GGA-PBEsol predicts that ordered Hf2.5Zr0.5ZnP (Cm) has a mean nearest-neighbour (NN) distance of zirconium for a coordination number of 4 of 2.662 Å and a mean nearest-neighbour (NN) distance of hafnium for a coordination number of 4 of 2.627 Å.
GGA-PBEsol gives Hf11ZrFe2Ni2 (Amm2) a mean nearest-neighbour (NN) distance of zirconium for a coordination number of 4 of 3.073 Å.
GGA-PBEsol predicts that ordered ZrGe0.5Si0.5O4 (C2) has a mean nearest-neighbour (NN) distance of zirconium for a coordination number of 4 of 1.943 Å.
HSE predicts that ordered Fr4Hf0.5Zr0.5Te4 (Amm2) has a mean nearest-neighbour (NN) distance of zirconium for a coordination number of 4 of 2.742 Å.